compound & symmetry & theory & remark & electron effective mass [m_e] \\
\hline
MgZn4Te5 & I-4m2 & HSE & - & 0.13 \\
NaSbW₂O₈ & I4̄, tetragonal & GGA-PBEsol & - & 1.08 \\
MgZn₅S₃Se₃ & P3m1, trigonal & GGA-PBEsol & - & 0.14 \\
AuAlI₄ & I4̄, tetragonal & r²SCAN & - & 0.37 \\
NaSnH & P2₁/m, monoclinic & HLE17 & - & 0.10 \\
Rb₂Sb₂STeSe₂ & P1, triclinic & TASK & - & 0.52 \\
Cs2PdF3Cl & Amm2 & HSE & doubtful & 2.28 \\
CaHfSi2O7 & C2 & r²SCAN & - & 0.63 \\
Ba₃MgO₄ & P6₃/mmc, hexagonal & GGA-PBEsol & - & 0.25 \\
LiCa₂NS & P4/mmm, tetragonal & GGA-PBEsol & - & 0.35 \\
LiTiRhSn & F-43m & GGA-PBEsol & - & 0.90 \\
LiC₂N₂Br & C2/m, monoclinic & r²SCAN & - & 1.70 \\
Ga2BP3 & Imm2 & HISS & - & 0.32 \\
CaInAlCl₆ & P312, trigonal & optPBE-vdW & - & 0.84 \\
Mg₂Bi₃As & C2, monoclinic & SCAN & doubtful: the gap is so narrow that the bands may be inverted & 0.06 \\
TiSe₂I₂ & C2/m, monoclinic & rVV10 & - & 1.02 \\
LiHfIrSn & F4̄3m, cubic & r²SCAN & - & 5.02 \\
Mg₂PbO₄ & Fd3̄m, cubic & r²SCAN & - & 0.18 \\
Sb3AsNb4O16 & P1 & GGA-PBEsol & doubtful & 1.55 \\
MgBe₃S₂Te₂ & Amm2, orthorhombic & GGA-PBEsol & doubtful & 0.37 \\
InGaAlVAs₄ & Pm, monoclinic & r²SCAN & - & 1.26 \\
BaGe2F6 & Immm & GGA-PBEsol & - & 1.21 \\
Mg₃Zn₄Te₇ & R3m, rhombohedral & r²SCAN & - & 0.15 \\
Sr₂BaCaMg₂P₂As₂ & Cm, monoclinic & AK13 & - & 0.51 \\
AlPSiS & P3m1, trigonal & r2SCAN+D3(BJ) & - & 0.52 \\
K₃CdH₅ & I4/mcm, tetragonal & mBEEF & - & 0.64 \\
In2Ga2SbAs3 & C2 & r²SCAN & doubtful: the gap is so narrow that the bands may be inverted & 0.02 \\
RbAuSeO2 & C2/c & r2SCAN+D3(BJ)-ATM & - & 0.63 \\
NaCd2AlS4 & I-42m & GGA-PBEsol & - & 0.21 \\
Hf₂TiSe₄S₂ & C2/m, monoclinic & r2SCAN+D3(BJ) & doubtful & 0.53 \\
Ba6Se3Te2S & C2/m & TM & doubtful & 0.41 \\
Cu₂InBSe₄ & I4̄, tetragonal & WC & - & 0.07 \\